DFT results

single F-for-O substitution in an amorphous oxide with cation composition In:Ga:Zn = 2:3:1, charge -1, as a fluoride ion, with two electrons trapped near it, with F bonded to Ga at 2.09 Å, In at 2.14 Å | r2SCAN (remark: a learned potential made the glass) | harmonic frequency of the defect's highest localized mode with the host clamped 377 cm⁻¹ | net atomic charge of that F from Bader analysis -0.82 e
clean Al0.25Ga0.75N(10-10) surface, reaction NH3(g) → NH2* + H* (dissociative adsorption; NH2 goes to the Ga atom and H to the N atom) at two bonded surface atoms (bare Ga and bare N), surface supercell of 1.29 nm² | ωB97M-V//r2SCAN+rVV10 (remark: r2SCAN+rVV10 missed its lab check on barriers; one random arrangement of the alloy; the adsorbed state is at another site) | ΔE‡ (from the adsorbed state) 1.24 eV
WSi2, [1-10] step on the (110) surface, C11b structure, unreconstructed, one layer high, from the vicinal (3 3 -2) surface with terraces 11.7 Å wide, second lowest-energy edge termination in PBEsol at midway chemical potentials, whose least coordinated atom is Si with 5 neighbours, stoichiometric | LDA on rescaled PBEsol geometries (remark: the same calculation in r2SCAN+rVV10 missed its lab check; the unreconstructed terrace may be unstable against steps) | step energy per repeat unit along the edge 636 meV | step energy per unit length 140.8 meV/Å
amorphous Si3N4 surface with 4.3 NH2 nm⁻² and 4.3 NH nm⁻², reaction APTES → SiC9H23NO3* (in which the surface's N-Si bond parts; APTES = (3-aminopropyl)triethoxysilane), supercell area of 1.16 nm² | rev-vdW-DF2//r2SCAN+rVV10 (remark: not checked against measurements; its edge-sharing tetrahedra may be unusually reactive; one patch of a glass that a learned potential made; other bonds change too; the slab has a lower form) | ΔE, separated reactants → adsorbed products, annealed surface -1.53 eV